SiO2 (space group I-4) by SevenNet-l3i5 (machine-learned potential) => E_f -2.80 eV per atom; vs measured: SiO2 (alpha quartz, P3121): formation enthalpy -910.94 kJ/mol